Computed values

DFT (r2SCAN) predicts that the (010) surface of orthorhombic Ta$_{2}$Ni$_{5}$ intermetallic [Ibam, orthorhombic] (film thickness 10.9 Å) has an average distance from each atom to its closest neighbor of 2.411 Å, a slab thickness d between the centres of the outermost atoms of 10.16 Å and a minimum interatomic distance of 2.369 Å.